- purple plague (AuAl2), substitutional Na impurity at the Al site (NaAl), substituted fraction x = 1/32: HSE (remark: doubtful) DOS near E_F (about ±0.4 eV) 0.309 states/eV per atom